## ZrSn₃O₈ (I4̄2m, no. 121)
DFT-PBEsol results
volume: 11.4 Å³ per atom

## KRbLaYTe₄ (P2/m, no. 10), -1.6% biaxial strain in the (001) plane
DFT-r2SCAN results
volume: 38.0 Å³ per atom

## Ti3AlC (Pm-3m), +1.5% uniaxial strain along [110]
SCAN results
volume: 14.6 Å³ per atom

## ordered Sn₁.₅Si₁.₅C (P3m1, no. 156)
DFT-HSE06 results
volume: 18.2 Å³ per atom

## TaNb3Ni4Ga4 (P-43m)
DFT-r2SCAN results
volume: 15.5 Å³ per atom

## Al₄SbBi₃ (P4̄3m, no. 215)
DFT-PBEsol results
volume: 31.3 Å³ per atom

## double perovskite Sr₂AlNbO₆
AM05 results
volume: 11.7 Å³ per atom

## Rb2AcBiS4 (P2/m), at 6 GPa
MACE-MPA-0 (machine-learned potential) results
volume: 27.7 Å³ per atom

## GaAl₅SbAs₅ (P3m1, no. 156)
TPSSh results
volume: 24.0 Å³ per atom

## SrPdSiGe₂ (Fmm2, no. 42)
DFT-PBEsol results
volume: 19.5 Å³ per atom

## ZrPtPdIn (F4̄3m, no. 216)
rMS-RPBEl results
volume: 17.9 Å³ per atom

## GaAl₃N₃P (Amm2, no. 38), -1% uniaxial strain along [010]
mBEEF results
volume: 12.5 Å³ per atom